Calculated properties

compound & symmetry & system & method & avg. transverse strain ε_T [%] \\
\hline
ordered LiTaSe₀.₅S₁.₅ & #156 & +1.5% strain applied along the [11̄00] axis & r²SCAN & -0.316 \\